Formula, Case, Method, Remark, Result
O2_i molecule in a-In-Ga-Zn-O at an In:Ga:Zn atomic ratio of 1:4:1, "at a site beside a void where it rests at charge 0 as a triplet O2 molecule, with O bonded to Zn at 2.37 Å, and O bonded to Zn at 2.50 Å", HISS, "a learned potential made the glass; not checked against measurements, and a related check on crystals missed; one site in one model", effective Hubbard correlation energy U of the defect 0.74 eV
N on O's site in amorphous In-Zn oxide (In:Zn = 1:3), "at an O site originally bonded to Zn at 1.96 Å, Zn at 1.96 Å, Zn at 1.99 Å, In at 2.18 Å", HSE06 hybrid DFT, "a learned potential made the glass; not checked against measurements, and a related check on crystals missed; a single hole may be bound too weakly; one site in one model; may include the glass's own relaxation", effective Hubbard correlation energy U of the defect 0.26 eV
(O2)_i in a-InZnO (In:Zn = 1:2), "at a site beside a void where it rests at charge 0 as a triplet O2 molecule, with O bonded to no metal, and O bonded to no metal", HSE06 hybrid DFT, "a learned potential made the glass; not checked against measurements, and a related check on crystals missed; one site in one model", effective Hubbard correlation energy U of the defect -0.18 eV
HfO2/SiO2/Si(110), "Si dangling bond (backed by three Si, a centre of the Pb family) near the interface, 0.9 Å into the Si from interface 4, the lower (110) face of Si against SiO2", HISS, one site in one model; the same calculation in HSE06 failed its lab check, "effective correlation energy U (negative for negative-U behavior), charge state 0 1.09 eV"
O2_i molecule in a-In-Ga-Zn-O at an In:Ga:Zn atomic ratio of 10:1:1, "at a site beside a void where it rests at charge 0 as a triplet O2 molecule, with O bonded to In at 2.61 Å, and O bonded to Zn at 2.40 Å", HSE06 (relaxed in HSE06), "a learned potential made the glass; not checked against measurements, and a related check on crystals missed; one site in one model", effective Hubbard correlation energy U of the defect 0.22 eV
O2_i molecule in a-In-Ga-Zn-O at an In:Ga:Zn atomic ratio of 4:1:1, "at a site beside a void where it rests at charge 0 as a triplet O2 molecule, with O bonded to no metal, and O bonded to In at 2.59 Å", r2SCAN meta-GGA, "a learned potential made the glass; not checked against measurements, and a related check on crystals missed; one site in one model", effective Hubbard correlation energy U of the defect 0.47 eV
hydrogen interstitial near the interface between monoclinic HfO2(001) and amorphous SiO2, "4.7 Å into the monoclinic HfO2 from interface 1, bonded to 1 O at charge +1, bonded to 3 Hf at charge -1", HISS, "one site in one model; the H stays a proton, with its electrons on the stack's own atoms; the same calculation in HSE06 missed its lab check", "effective correlation energy U (negative for negative-U behavior), charge state 0 -2.77 eV"
"O_i defect in amorphous Ga-Zn oxide, cation ratio Ga:Zn = 1:1", "at a site where it rests at charge 0 as a peroxide ion, with O bonded to Zn at 1.96 Å, Zn at 1.98 Å, and O bonded to Ga at 1.91 Å, Zn at 2.17 Å", HSE06 (relaxed in HSE06), "a learned potential made the glass; not checked against measurements, and a related check on crystals missed; one site in one model", effective Hubbard correlation energy U of the defect -0.44 eV
substitutional nitrogen impurity (N_O) in an amorphous oxide of In and Zn in the atomic ratio 1:5, "at an O site originally bonded to Zn at 1.94 Å, Zn at 1.94 Å, Zn at 2.03 Å, Zn at 2.14 Å", HISS, "a learned potential made the glass; not checked against measurements, and a related check on crystals missed; a single hole may be bound too weakly; one site in one model", effective Hubbard correlation energy U of the defect 0.19 eV
Si on C's site near the interface of SiO2 on 4H-SiC(11-20), "3.7 Å into the 4H-SiC from interface 2, at a site bonded to 4 Si", HSE06 hybrid DFT, one site in one model; includes a wider rearrangement of the stack; not converged with the cell's size; its depth differs with its charge; this method missed its lab check, "effective correlation energy U (negative for negative-U behavior), charge state +3 0.05 eV; effective correlation energy U (negative for negative-U behavior), charge state +2 1.26 eV; effective correlation energy U (negative for negative-U behavior), charge state +1 -1.06 eV"
Al2O3/Si(001) interface with a nearby oxygen vacancy, "1.4 Å into the amorphous Al2O3 from interface 1, the upper (001) face of Si against Al2O3, at a site bonded to 2 Al + 1 Si", TASK, one site in one model; a nearby site is lower; a lower state of another sort isn't counted; a lower structure may be missing; the same calculation in HSE06 missed its lab check, "effective correlation energy U (negative for negative-U behavior), charge state +1 0.74 eV"
O interstitial in amorphous In-Ga-Zn-O (In:Ga:Zn = 5:1:6), "at a site where it rests at charge 0 as a peroxide ion, with O bonded to In at 2.17 Å, Zn at 2.21 Å, In at 2.55 Å, and O bonded to In at 2.13 Å, In at 2.38 Å, In at 2.41 Å", HSE06 hybrid DFT, "a learned potential made the glass; not checked against measurements, and a related check on crystals missed; a single hole may be bound too weakly; one site in one model", effective Hubbard correlation energy U of the defect -0.80 eV